HSE06 run on an N dangling bond (backed by three Ga) near the interface of Si3N4 on the polar faces of GaN, 1.0 Å into the GaN from interface 2, the N face, (000-1), of GaN against Si3N4 (remark: one site in one model; a metastable level; the defect moves or rebonds away from this site; a nearby site is lower; a lower state of another sort isn't counted; involves a charge at which the stack's own anions bond to each other; this method failed its lab check on Si and SiC) finished: ε(+1/0) − E_VBM, GaN = 1.91 eV, E_CBM(GaN) − ε(+1/0) = 1.30 eV, (+1/0) charge transition level above the a-Si3N4 VBM = 1.63 eV, (+1/0) charge transition level below the CBM of amorphous Si3N4 = 2.82 eV
HISS run on O vacancy with added H near the Al2O3/GaN(0001) interface, 1.1 Å into the amorphous Al2O3 from interface 1, the Ga face, (0001), of GaN against Al2O3 (remark: one site in one model; includes a wider rearrangement of the stack; its depth differs with its charge; the same calculation in HSE06 missed its lab check) finished: ε(+1/-1) − E_VBM, GaN = 3.89 eV
HSE06 run on vacancy on the Ga site near the interface of Al2SiO5 and GaN (0001), 3.5 Å into the GaN from interface 1, the Ga face, (0001), of GaN against Al2SiO5, at a site bonded to 4 N (remark: one site in one model; the defect moves or rebonds away from this site; includes a wider rearrangement of the stack; not converged with the cell's size; this method missed its lab check) finished: ε(+3/+2) − E_VBM, GaN = 1.59 eV, E_CBM(GaN) − ε(+3/+2) = 1.62 eV, (+3/+2) charge transition level above the a-Al2SiO5 VBM = 2.37 eV, (+3/+2) charge transition level below the CBM of amorphous Al2SiO5 = 3.35 eV, ε(+2/-2) − E_VBM, GaN = 2.00 eV, E_CBM(GaN) − ε(+2/-2) = 1.21 eV